Computed values

Task: estimate the DFT (r2SCAN) result for a neutral Ag vacancy in intermetallic MgY$_{3}$Ag$_{4}$ in P4/mmm, No. 123 (32 atoms/cell).
Answer: maximum host-atom displacement Δr$_{max}$ 0.148 angstrom

Task: estimate the DFT (r2SCAN) result for a neutral O vacancy (next to 2 Ru) in strontium titanium ruthenium oxide (Sr$_{3}$TiRuO$_{7}$) in I4mm, No. 107 (48 atoms/cell) (remark: doubtful: the cells may differ in a second way, such as a distortion that only some of them made, so their differences needn't come from the stated change).
Answer: maximum host-atom displacement Δr$_{max}$ 0.284 angstrom